DFT results

Compound & Symmetry & Functional & Result \\
\hline
tetragonal CuPdScGe$_{2}$ & #119 & rMS-RPBEl & density of electronic states g(E) within roughly 0.2 eV on either side of the Fermi level 0.347 states/eV per atom \\
rhombohedral GaAg$_{2}$Ca & #166 & LDA+SOC & density of electronic states g(E) within roughly 0.2 eV on either side of the Fermi level 0.399 states/eV per atom; average band velocity magnitude at E$_{F}$ 8.196 10⁵ m/s \\